Simulation summary

rock salt scandium monophosphide, (001) surface, 15.9 Å thick layer; BLYP; DOS within ~0.2 eV of E_F: 0.109 states/eV per atom
MnP-type palladium monogermanide (No. 62); DFT (PBEsol); DOS within ~0.2 eV of E_F: 0.289 states/eV per atom
nickel diantimonide (No. 58), (010) surface, 15.9 Å thick layer; DFT-LDA; DOS within ~0.2 eV of E_F: 0.480 states/eV per atom
MnCo3 (Pm-3m), (111) surface, 5.9 Å film; vdW-DF-C09 (remark: doubtful); DOS within ~0.2 eV of E_F: 1.723 states/eV per atom
WMo3N4 (No. 187), (11-20) surface, 7.1 Å thick layer; DFT (PBE); DOS within ~0.2 eV of E_F: 0.582 states/eV per atom
Hf2TiC2O (No. 139), (110) surface, 6.8 Å thick layer; WC; DOS within ~0.2 eV of E_F: 0.308 states/eV per atom
L21 CrCo2Si; DFT (PBEsol); DOS within ~0.2 eV of E_F: 0.544 states/eV per atom; average Fermi velocity: 1.895 10⁵ m/s; largest atomic spin magnetic moment: 2.007 μB
ZrSeTe (P3m1), sheet, 4 layers; LDA (VWN); DOS within ~0.2 eV of E_F: 0.267 states/eV per atom
Cu3Al4 (No. 12), (100) surface, 8.8 Å thick layer; PBE+D3 (remark: doubtful); DOS within ~0.2 eV of E_F: 0.382 states/eV per atom
Ga3AsBi2 (No. 44), (010) surface, 6.5 Å thick layer; PBE+D4 (remark: doubtful); DOS within ~0.2 eV of E_F: 0.128 states/eV per atom
B2 IrAl (No. 221), (110) surface, 12.7 Å thick layer; DFT (PBEsol); DOS within ~0.2 eV of E_F: 0.281 states/eV per atom
IrCo2Al (No. 71), (010) surface, 4.1 Å thick layer; DFT (PBE); DOS within ~0.2 eV of E_F: 1.014 states/eV per atom; electron spin polarization in an energy window around E_F: -32.82 %; largest atomic spin magnetic moment: 1.527 μB
WTiO4 (No. 119), (100) surface, 5.9 Å thick layer; r2SCAN meta-GGA; DOS within ~0.2 eV of E_F: 0.465 states/eV per atom
LiIn2 (No. 164), (0001) surface, 14.4 Å thick layer; DFT (PBE); DOS within ~0.2 eV of E_F: 0.392 states/eV per atom
ZrNbN2 (P-6m2), (11-20) surface, 7.7 Å film; r2SCAN+rVV10; DOS within ~0.2 eV of E_F: 0.559 states/eV per atom
PtNiGe2 (No. 31); PW91; DOS within ~0.2 eV of E_F: 0.330 states/eV per atom
FeB-type TiSi (Pnma); DFT-LDA; DOS within ~0.2 eV of E_F: 0.289 states/eV per atom
NiAs-type palladium monoantimonide; DFT (PBE); DOS within ~0.2 eV of E_F: 0.426 states/eV per atom; average Fermi velocity: 8.294 10⁵ m/s
CoFe (No. 221), (110) surface, 9.9 Å thick layer; DFT (PBEsol); DOS within ~0.2 eV of E_F: 0.664 states/eV per atom; electron spin polarization in an energy window around E_F: -56.78 %; largest atomic spin magnetic moment: 2.819 μB
Ta2VC3 (No. 139), (110) surface, 4.4 Å thick layer; DFT (PBEsol) (remark: doubtful: the k-mesh, or the interpolation on it, may be too coarse); DOS within ~0.2 eV of E_F: 0.450 states/eV per atom
C49 titanium disilicide (No. 63), (001) surface, 8.9 Å thick layer; DFT (PBEsol) (remark: doubtful); DOS within ~0.2 eV of E_F: 0.356 states/eV per atom
ZrNb (No. 11), (001) surface, 17.0 Å thick layer; DFT (PBE); DOS within ~0.2 eV of E_F: 1.329 states/eV per atom
face-centered cubic indium metal, (001) surface, 9.2 Å thick layer; r2SCAN+D4; DOS within ~0.2 eV of E_F: 0.417 states/eV per atom
PtCuAl4 (I422), (100) surface, 6.1 Å film; DFT (PBE); DOS within ~0.2 eV of E_F: 0.456 states/eV per atom